Within DFT-r2SCAN, Si on Ge's site next to a vacancy of O in rutile GeO2 (space group P42/mnm) (charge 0, atom: Ge with 5 O at 1.90 to 1.95 Å, 1.7 Å from the defect) (remark: the vacancy's electrons may be shared out unevenly) is found to have a ground-state q_Bader(Ge) of 1.98 e and a defect-induced change in the Bader charge on germanium of -0.60 e.